Simulation summary

Compound  Symmetry  Theory  Theoretical band gap [eV]
Be2CaGeSi  #107  PBE  0.0